First-principles data

Calculations on PbSn (Pm-3m) with rSCAN (remark: doubtful: it includes the strain energy of another functional's geometry) yield an energy relative to the P2/c structure of 29.46 meV/atom.
With WC, we obtain for ordered Sn<sub>0.5</sub>Ge<sub>0.5</sub> (P6<sub>3</sub>mc) (remark: doubtful: it includes the strain energy of another functional's geometry) an energy relative to the P2/c structure of -54.69 meV/atom.
With LAK, we obtain for ordered Si<sub>0.5</sub>Sn<sub>0.5</sub> (P6<sub>3</sub>mc) (remark: doubtful: it includes the strain energy of another functional's geometry) an energy relative to the P2/c structure of -399.6 meV/atom.